First-principles data

With the study of doping limits (r2SCAN, against HSE06's band edges), we obtain for Sc2Ti2O7 (C2/m) an n-type doping limit below the CBM of 0.30 eV and an E_F − E_V at the p-type doping limit of 2.16 eV.
Calculations on ZnSe (P63mc) with r2SCAN+rVV10 yield a G of 30 GPa and a tensile modulus of 78 GPa. Experimentally, ZnSe (F-43m) has a shear modulus of 29.1 GPa and a Young's modulus of 67 GPa (polycrystal, standard CVD).
Calculations on La3IrCu5 (P-6m2) with r²SCAN yield a formation energy from the elements of -0.29 eV per atom.
Calculations on tetragonal IrBa2O4 (#139) with r²SCAN yield a mean atomic volume of 15.4 Å³/atom.
With r2SCAN+rVV10, we obtain for tetragonal SnIn2ZnAs4 (#121) an elongation of the Wulff shape of 1.05, an equilibrium crystal shape (ECS) flatness of 1, a percentage area of the main crystallographic form in the equilibrium habit of 52 %, a weighted surface energy γ̄ (Wulff shape) of 0.77 J/m2, a formation energy ΔE_f for a 5 nm crystallite of -0.136 eV per atom and a Wulff shape sphericity Ψ of 0.94.
With r²SCAN, we obtain for the (100) facet of tetragonal RhFe2B2 (#127) an E_surf of 2.35 J/m2.
With r²SCAN, we obtain for orthorhombic Cu2RhCa2 (#71) a formation energy from the elements of -0.25 eV per atom.
Calculations on trigonal PtSrTeO6 (#149) with G₀W₀@r2SCAN (with r2SCAN's spin-orbit coupling added) yield a calculated smallest direct gap from G0W0 with spin-orbit coupling of 4.51 eV and a lowest direct bandgap relative to the fundamental bandgap (one-shot GW with spin-orbit interaction) of 0.04 eV.
With r2SCAN+rVV10, we obtain for rhombohedral SnLiBr3 (#161) a G of 6 GPa and a tensile modulus of 15 GPa.
Calculations on hexagonal NaRb3 (#194) with r2SCAN+rVV10 yield a G of 1 GPa and a tensile modulus of 3 GPa.
With r2SCAN+U, we obtain for monoclinic CrNa2F4 (#14) (remark: the magnetic order is undecided) a magnetic moment per atom of 0.57 μB/atom.
With r²SCAN, we obtain for orthorhombic Hf4BaN6 (#63) a formation energy from the elements of -1.75 eV per atom.
With r²SCAN, we obtain for a neutral v_N center in orthorhombic Nb3N2 (#71) a ΔM_tot per vacancy of 0.00 Bohr magnetons.
With r²SCAN, we obtain for Ba7Sr8TaO4(O2)14 (P1) a mean atomic volume of 15.9 Å³/atom.
Calculations on the (101) facet of tetragonal ScGeO (#129) with r²SCAN (remark: on (101), next to Ge) yield a r²SCAN barrier height ΔE‡ for dissociating adsorbed H2 of 0.87 eV, an E_a(H2(g) dissociative adsorption, r2SCAN) of 0.76 eV and a DFT-r2SCAN transition-state energy for bond cleavage in H2 of 0.76 eV.
With HSE, we obtain for BaSr2CoO5 (I4/mcm) a mean atomic volume of 15.4 Å³/atom.